DFT results

Si₀.₅Ge₀.₅/amorphous Ti₀.₅₀(Si,Ge)0.50 interface (sample 9) with P in place of Si at site 1 of layer 3 (neighboring atoms: 2 Ge and 2 Si) by DFT (r2SCAN) → volume added by the dopant 6.60 Å³, energy left once the dopant is taken out 0.0028 eV, volume change left once the dopant is taken out, in size 0.35 Å³
B-doped a-Ti₀.₅₀Si₀.₅₀/Si contact (sample 23, dopant on Si site 1 in plane 3, with 4 Si neighbors) by DFT (r2SCAN) → volume added by the dopant -10.5 Å³, energy left once the dopant is taken out 0.00012 eV, volume change left once the dopant is taken out, in size 0.077 Å³